Simulation summary

When a Pca2_1 ZrO2 (001) slab in vacuum (6 cation layers) (polar axis c, with 1 HCl taken up on each face per 27 Å² cell, faces named by its polarization as cut) is calculated with one-shot HSE06 on r2SCAN+rVV10 orbitals and geometries (remark: not checked against measurements; the film left that phase as it relaxed, and what it became depends on the search; sensitive to the arrangement of H; the k-mesh can miss a band edge), the electron affinity (EA) on the face with positive polarisation charge is 3.72 eV.
When a surface O atom (bonded to H and 2 Al, and to Ga of the adsorbate; donating 2 H bonds to O; 0.1 Å above the adsorbate-free surface's top heavy atom) beside the adsorbed product of the step O-H* + GaEt3 → O-GaEt2* + C2H6 on hydroxyl-terminated α-Al2O3(0001) at a bridging OH coverage of 15.3 nm⁻² (coverage 0.73 per nm²) is calculated with r2SCAN+rVV10 (remark: the product may have lower forms), the length of the O–H bond is 0.98 angstrom, the min. O-Al bond distance is 1.87 angstrom, the distance from O to its farthest bonded Al neighbor is 2.07 angstrom, the length of the O-Ga bond to the adsorbed species is 2.07 angstrom and the shortest donated H-bond distance d(H···O) is 2.11 angstrom.
When an O atom (bonded to 2 In and 1 Zn; 3.20 Å from the defect) at an O vacancy with one H 2.0 Å away (charge -1; as H on metal; the missing O was bonded to 3 In; the metals nearest to the vacant site are In at 1.7 Å, In at 1.7 Å, In at 2.2 Å, Ga at 3.6 Å and Ga at 3.6 Å) in amorphous In-Ga-Zn oxide (In:Ga:Zn = 3:1:2) is calculated with HSE06 on r2SCAN geometries (remark: such values missed their lab check; a learned potential made the glass; metals trap two of the electrons, and in HSE06 such forms are almost never as stable as charge +1), the C_Q(¹⁷O) is 3.70 MHz.
When an oxygen vacancy (V_O) in the vicinity of the β-Ga2O3(010)/amorphous SiO2 interface (0.9 Å into the β-Ga2O3 from interface 1, at a site bonded to 3 Ga) is calculated with HSE06 hybrid DFT (remark: one site in one model), the total spin magnetization in charge state +2 is 0.00 μB and the smallest Ga-Ga interatomic distance across the vacant site (charge state +2) is 4.05 angstrom.
When silver segregated at the Cu(111)∥Mo(110) coincidence interface (one solute atom per 1.11 nm², matched at 10:8 surface cells, rotated by 5.3°, Mo strained by 0.3% and -1.7%) is calculated with DFT (PBEsol) (remark: the same calculation in r2SCAN missed its lab check; an idealized interface, with no sites tried inside the Mo; the conductor would break within itself first), the effect of solute on work of separation, per solute atom, Rice-Wang (positive = cohesion-enhancing, negative = embrittling), Cu-side fracture surface carrying the solute is -0.46 eV.
We ran r2SCAN+rVV10//rev-vdW-DF2 on SiH2I adsorbed on Si-terminated Mo3Si(110) precovered with 3.7 PF3 per nm² (1.35 nm² cell) (remark: the same calculation in rev-vdW-DF2 missed its lab check on clean surfaces; an adsorbed state may be short-lived) and found that its coverage-induced change in adsorption energy from the clean surface (positive if weaker) is 0.20 eV.
We ran RPBE//rev-vdW-DF2 on SiH3Cl on Ni/Si-terminated NiSi(111) with preadsorbed Cp (1.9 nm⁻²) (1.54 nm² cell) (remark: the same calculation in rev-vdW-DF2 missed its lab check on clean surfaces; an adsorbed state may be short-lived; the clean surface's cell may differ in width; it binds differently on the clean surface) and found that its coverage-induced change in adsorption energy from the clean surface (positive if weaker) is 0.03 eV.
When an F atom (bonded to 2 Zn of the surface; one of 3 alike) of reacted NF3 (split into NO (with O from the slab, with no bond to the surface) and 3 × F (on Zn)) on fluorinated wurtzite ZnO(10-10), with 11.9 F per nm² (coverage 0.75 per nm²) is calculated with PBEsol ΔSCF on r2SCAN+rVV10 geometries (remark: not checked against measurements; the surface is metastable, as it has a lower form; other products may be lower), the F 1s BE shift (reference: F attached to N in NF3 vapor) is -3.59 eV.
When gaseous Ru(allyl)Br(CO)2 (name: (allyl)bromodicarbonylruthenium) is calculated with G0W0@ωB97X-D3(BJ)//ωB97X-D3(BJ) (remark: not checked against measurements), the EB of occupied level 1 (numbered from the HOMO, degenerate levels grouped) is 8.4 eV, the EB of occupied level 2 (numbered from the HOMO, degenerate levels grouped) is 8.9 eV, the EB of occupied level 3 (numbered from the HOMO, degenerate levels grouped) is 9.5 eV, the EB of occupied level 4 (numbered from the HOMO, degenerate levels grouped) is 10.3 eV, the EB of occupied level 5 (numbered from the HOMO, degenerate levels grouped) is 10.7 eV and the EB of occupied level 6 (numbered from the HOMO, degenerate levels grouped) is 10.8 eV.
When In on Hf's site next to Lu on Hf's site in monoclinic HfO2 (P21/c) (charge -1, spin 1/2, about C1 symmetry, nucleus: O with 3 Hf at 2.05 to 2.15 Å, 2.65 Å from the atom with the most spin) is calculated with DD-PBE0 on HSE06 geometries (remark: this charge is never the stable one), the Fermi contact hyperfine coupling a_iso of ¹⁷O is -14.5 MHz, the ¹⁷O anisotropic hfi parameter (A∥ − a)/2 is -14.2 MHz, the eQV_zz/h at the ¹⁷O nucleus is -1.54 MHz and the spin density integrated over the atom's Voronoi cell is 0.083 electrons.
When a Be atom occupying a B lattice site complexed with a vacant N site in cubic BN (boron nitride) (F-43m, no. 216) (charge -1, spin 1/2, about Cs symmetry, nucleus: B with 3 N at 1.54 to 1.57 Å, with the most spin) is calculated with PBEsol on HSE06 geometries, the ¹¹B Fermi contact term A_iso is 241 MHz, the A_dip(¹¹B) (A∥ = A_iso + 2A_dip) is 32.4 MHz, the CQ(¹¹B) is -0.71 MHz and the spin density integrated over the atom's Voronoi cell is 0.454 electrons.
When interstitial nitrogen near the interface between amorphous Al2O3 and the underlying amorphous InGa3Zn2O8 (0.7 Å into the amorphous InGa3Zn2O8 from interface 2, bonded to 1 In + 2 O at charge +3, bonded to 1 Ga + 1 O + 2 Zn at charge -1, Fermi level at the VBM of amorphous InGa3Zn2O8, against N2 molecules) is calculated with HSE06 hybrid DFT (remark: one site in one model; includes a wider rearrangement of the stack; not converged with the cell's size; not checked against measurements), the defect formation energy in charge state +3 is -3.19 eV.
When a N atom occupying an O lattice site complexed with a Si atom occupying a La lattice site in hexagonal lanthanum sesquioxide (P-3m1, no. 164) (charge +2, on the O site with 4 La at 2.37 to 2.45 Å) is calculated with r2SCAN meta-GGA (remark: such values missed their lab check), the O 1s binding energy shift relative to defect-free bulk in the initial-state approximation (single atom 3.6 Å from the defect centre) is 0.24 eV, the O 1s binding energy shift relative to defect-free bulk in the initial-state approximation (single atom 3.7 Å from the defect centre) is 0.20 eV and the O 1s binding energy shift relative to defect-free bulk in the initial-state approximation (single atom 4.3 Å from the defect centre) is -0.20 eV.
When the reaction of SiH2FN(CH3)2 with HF to form SiHF2N(CH3)2 and H2 in the gas phase is calculated with transition-state theory with Eckart tunneling on r2SCAN-D4//ωB97X-D3(BJ) (remark: the same calculation in ωB97M-V missed its lab check on rates), the base-10 logarithm of the limiting high-pressure rate constant k∞ in cm³ molecule⁻¹ s⁻¹ at 100 °C is -24.5, the base-10 logarithm of the limiting high-pressure rate constant k∞ in cm³ molecule⁻¹ s⁻¹ at 200 °C is -22.2, the base-10 logarithm of the limiting high-pressure rate constant k∞ in cm³ molecule⁻¹ s⁻¹ at 300 °C is -20.6 and the base-10 logarithm of the limiting high-pressure rate constant k∞ in cm³ molecule⁻¹ s⁻¹ at 400 °C is -19.4.
We ran harmonic transition-state theory on r2SCAN+rVV10//rev-vdW-DF2 on the reaction Ni(CH2CHCH2)2* → Ni(CH2CHCH2)(CH2CHCH)* + H* on Al/Ni-terminated NiAl(110) precovered with 12.8 Al per nm² (0.94 nm² cell) (remark: the same calculation in rev-vdW-DF2 missed its lab check on clean surfaces' barriers; the surface itself rearranges; may be too fast, as any rise to the separated fragments isn't counted) and found that its base-10 logarithm of the forward reaction rate constant in s⁻¹ at 200 °C is 4.6, its base-10 logarithm of the forward reaction rate constant in s⁻¹ at 300 °C is 6.0, its base-10 logarithm of the forward reaction rate constant in s⁻¹ at 400 °C is 7.1 and its base-10 logarithm of the reactive sticking coefficient at 300 °C is 0.0.
When the reaction Ga(CH3)3(g) → Ga(CH3)2* + CH3* (dissociative adsorption; Ga(CH3)2 goes to the Sb atom and CH3 to the Ga atom) at two bonded surface atoms (bare Ga and bare Sb) on bare GaAs(110) (1.35 nm² cell) is calculated with ωB97M-V//r2SCAN+rVV10 (remark: r2SCAN+rVV10 missed its lab check on barriers), the activation energy from the adsorbed state is 0.23 eV, the saddle-point energy relative to the separated reactants is -0.63 eV, the backward reaction barrier is 0.65 eV and the effective energy barrier (largest climb from any state to any later state on the path) is 0.23 eV.
We ran LAK on r2SCAN geometries on tin-doped GeO2 in the rutile (P42/mnm) structure (Sn on 6.25% of Ge sites, 2.2×10²¹ Sn atoms per cm³) (periodic array of neutral dopants, at the undoped r2SCAN lattice, no spin-orbit coupling) (remark: the same calculation in HSE06 missed its lab check) and found that its theoretical dopant-induced band-gap change ΔEg between host-derived band edges is 0.155 eV.
When the reaction PH3(g) → PH2* + H* (dissociative adsorption; PH2 goes to the Ga atom and H to the N atom) at two top atoms that face each other across a trough (bare Ga and bare N) on bare GaN(10-10) (1.32 nm² cell) is calculated with transition-state theory on HSE06-D3(BJ)//r2SCAN+rVV10 (remark: r2SCAN+rVV10 missed its lab check on barriers), the log10 of the surface reaction rate constant in s⁻¹, starting from the adsorbed state, at 700 °C is 12.0, the log10 of the surface reaction rate constant in s⁻¹, starting from the adsorbed state, at 900 °C is 12.2 and the log10 of the surface reaction rate constant in s⁻¹, starting from the adsorbed state, at 1100 °C is 12.3.
We ran transition-state theory on PBEsol on C_1 on Rh(110) (remark: the same calculation in r2SCAN+rVV10 missed its lab check on barriers) and found that its site-to-site jump frequency per path along the second-easiest direction at 25 °C is 0.00023 s⁻¹, its site-to-site jump frequency per path along the second-easiest direction at 100 °C is 0.50 s⁻¹, its site-to-site jump frequency per path along the second-easiest direction at 250 °C is 3200 s⁻¹ and its site-to-site jump frequency per path along the second-easiest direction at 400 °C is 410000 s⁻¹.
We ran rev-vdW-DF2 on Ti(N(CH3)2)3Cp adsorbed on Si-terminated C54-TiSi2(111) precovered with 2.8 (Cp) per nm² (1.82 nm² cell) and found that its longest Ti-N bond length in the adsorbate is 1.94 angstrom, its longest C-N bond length in the adsorbate is 1.46 angstrom, its longest Ti-C bond length in the adsorbate is 2.47 angstrom and its maximum C-C bond length within the adsorbate is 1.42 angstrom.
We ran r2SCAN+rVV10 on Si_1 on Al(111) (remark: this method missed its lab check on barriers) and found that its hopping diffusion barrier E_hop along the lowest-barrier direction is 0.056 eV.
When vacancy-compensated, anion-doped Pca2₁ ZrO2 with N on 3.12% of anion sites and 1.56% of O sites empty (clamped to the polar phase's (001) plane at 0% biaxial strain, in its own lowest orientation, Zr32O61N2 cell) is calculated with r2SCAN+rVV10, the cell volume divided by the number of cation sites is 34.02 Å^3 and the mean of the two in-plane normal stresses (positive in tension) is 0.0 GPa.
When Ta migration by the interstitial mechanism in V2N (P-31m) is calculated with PBEsol on r2SCAN geometries (remark: not checked against measurements; a lower path may be missing), the in-plane migration barrier, (001) plane is 1.78 eV, the upper-bound activation energy for migration in three dimensions is 2.70 eV, the formation energy of the highest transition state for Ta migration, referenced to bulk Ta is 7.40 eV and the diffusion barrier between interstitial sites, excluding paths that rest on a host atom's site is 2.58 eV.
When an O atom (neighbours In at 2.06 Å (which has 5 O), In at 2.07 Å (5 O), In at 2.08 Å (6 O); 2.41 Å from the defect) at an O vacancy (charge +2; the missing O was bonded to 4 In; nearest metals In at 2.4 Å, In at 2.4 Å, In at 2.6 Å, In at 2.7 Å and Ga at 3.3 Å) in amorphous indium gallium zinc oxide with an atomic ratio of In:Ga:Zn = 3:2:1 is calculated with r2SCAN meta-GGA (remark: not checked against measurements; a learned potential made the glass; includes a lasting rearrangement of the glass; without the cell's charged background, about 0.2 eV higher per unit of positive charge; with the core hole its sign may differ), the O 1s binding energy shift in the initial-state approximation, relative to the O mean in the pristine film is -0.13 eV and the initial-state chemical shift of the O 1s XPS binding energy from the same atom's defect-free value is -0.24 eV.